{"compound": "tetradymite Bi2Te2S", "system": "(0001) surface, outermost layer Te, subsurface Bi", "method": "r2SCAN+rVV10", "vertical relaxation of surface tellurium (negative towards the centre of the slab) [Å]": -0.01}
{"compound": "TlH2PO4 (thallous dihydrogen phosphate)", "space_group": "P21/c", "system": "(100) surface, outermost layer a half-occupied layer of H, subsurface O", "method": "DFT-r2SCAN", "vertical relaxation of surface hydrogen (negative towards the centre of the slab) [Å]": 0.09}
{"compound": "SnS (stannous sulfide)", "space_group": "P212121", "system": "(010) surface, outermost layer a half-occupied layer of Sn, subsurface Sn", "method": "r2SCAN+rVV10", "vertical relaxation of surface tin (negative towards the centre of the slab) [Å]": -0.13}
{"compound": "Cu2HgGeTe2Se2", "space_group": "C2", "system": "(100) surface, outermost layer a half-occupied layer of Cu, subsurface Te", "method": "r2SCAN+rVV10", "vertical relaxation of surface copper (negative towards the centre of the slab) [Å]": -1.20}
{"compound": "ZnPt3O6", "space_group": "Cmmm", "system": "(021) surface, ending in 2 O over O", "method": "DFT-r2SCAN", "vertical relaxation of surface oxygen (negative towards the centre of the slab) [Å]": 0.04}
{"compound": "orthorhombic diruthenium trisilicide", "system": "(010) surface, outermost layer Ru, subsurface 2 Si and Ru", "method": "DFT-r2SCAN", "vertical relaxation of surface ruthenium (negative towards the centre of the slab) [Å]": -0.08}
{"compound": "Ca2Pt2Ga", "space_group": "C2/c", "system": "(001) surface, outermost layer a half-occupied layer of Ga, subsurface Ca", "method": "DFT-r2SCAN", "vertical relaxation of surface gallium (negative towards the centre of the slab) [Å]": -0.18}
{"compound": "rock-salt LaS", "space_group": "Fm-3m", "system": "(110) surface, ending in LaS over LaS", "method": "r2SCAN+rVV10", "vertical relaxation of surface lanthanum (negative towards the centre of the slab) [Å]": -0.18, "vertical relaxation of surface sulfur (negative towards the centre of the slab) [Å]": 0.04}